HfAs2 [Pnma] was studied in r2SCAN+rVV10, where its formation energy from the elements equals -0.88 eV per atom. Within HSEsol, Zn$_2$Sb$_2$Te$_5$ [#166] is found to have a formation energy from the elements of -0.28 eV per atom. CoV2N3 [Amm2] was studied in DFT (PBEsol), where its formation energy from the elements equals -0.77 eV per atom. MnAg$_2$CO$_2$F$_5$ [#2] was studied in r2SCANh, where its formation energy from the elements equals -1.85 eV per atom. Fe$_4$LaSi$_2$ [#65] was studied in r2SCAN meta-GGA, where its formation energy from the elements equals -0.30 eV per atom. Ga$_2$NiSb$_3$ [#156] was studied in r2SCAN+rVV10, where its formation energy from the elements equals -0.17 eV per atom. Ta$_3$TiN$_6$ [#63] was studied in r2SCAN meta-GGA, where its formation energy from the elements equals -1.21 eV per atom. Si$_3$As$_2$ [#194] was studied in r2SCAN meta-GGA, where its formation energy from the elements equals -0.07 eV per atom. Within r2SCAN meta-GGA, MnNi2Al2 [I4mm] is found to have a formation energy from the elements of -0.49 eV per atom. Within r2SCAN+rVV10, LaClO$_6$S [#14] (no spin) is found to have a formation energy from the elements of -1.83 eV per atom. Ir$_4$O [#221] was studied in r2SCAN meta-GGA, where its formation energy from the elements equals 0.95 eV per atom. Within r2SCAN+rVV10, NiZrSe5 [Pnma] is found to have a formation energy from the elements of -0.72 eV per atom. Within r2SCAN meta-GGA, Ga$_2$O (gallium(I) oxide) [#164] is found to have a formation energy from the elements of -1.01 eV per atom. As measured, Ga2O (phase not stated) has a formation enthalpy of -1.23 eV/atom (298 K). Fe$_3$YSr$_2$O$_8$ [#123] was studied in r2SCAN+U, where its formation energy from the elements equals -2.58 eV per atom. Within HSE06+D3, In$_2$Tl$_4$TeSe$_4$ [#36] is found to have a formation energy from the elements of -0.47 eV per atom. Within r2SCANh, TiP$_2$Se$_6$ [#146] is found to have a formation energy from the elements of -0.55 eV per atom. Within r2SCAN+U, Ti$_2$BaO$_4$ [#2] is found to have a formation energy from the elements of -3.16 eV per atom. Zn$_3$Ti$_2$Ge [#63] was studied in r2SCAN meta-GGA, where its formation energy from the elements equals -0.36 eV per atom. Within r2SCAN meta-GGA, Ti2MoAl [Fm-3m] is found to have a formation energy from the elements of -0.35 eV per atom. Fe$_3$MnN$_4$ [#121] was studied in r2SCAN meta-GGA, where its formation energy from the elements equals -0.21 eV per atom. Sc$_2$B [#187] was studied in r2SCAN meta-GGA, where its formation energy from the elements equals -0.43 eV per atom. Within r2SCAN+U, PdCuO$_2$ [#131] is found to have a formation energy from the elements of -0.74 eV per atom. HfMg$_4$N$_4$ [#60] (no spin) was studied in r2SCAN meta-GGA, where its formation energy from the elements equals -1.00 eV per atom. Within r2SCAN meta-GGA, SnAu$_2$Cs$_2$ [#131] is found to have a formation energy from the elements of -0.26 eV per atom. Mo$_2$HfO$_5$ [#2] was studied in r2SCAN meta-GGA, where its formation energy from the elements equals -2.56 eV per atom. Within r2SCAN meta-GGA, NiTcSi$_2$ [#4] is found to have a formation energy from the elements of -0.48 eV per atom. Within r2SCAN meta-GGA, Ga$_7$Ge$_2$ [#12] is found to have a formation energy from the elements of 0.06 eV per atom. Within r2SCAN meta-GGA, Ta$_6$Si [#65] is found to have a formation energy from the elements of -0.09 eV per atom. Ta$_4$Si$_3$ [#162] was studied in r2SCAN meta-GGA, where its formation energy from the elements equals -0.52 eV per atom. Within r2SCAN+rVV10, TiMg$_3$Se$_5$ [#11] is found to have a formation energy from the elements of -1.37 eV per atom. Within r2SCAN meta-GGA, Os$_2$Ca$_2$O$_7$ [#44] is found to have a formation energy from the elements of -2.02 eV per atom. NbTiC$_2$ [#166] was studied in r2SCAN meta-GGA, where its formation energy from the elements equals -0.84 eV per atom.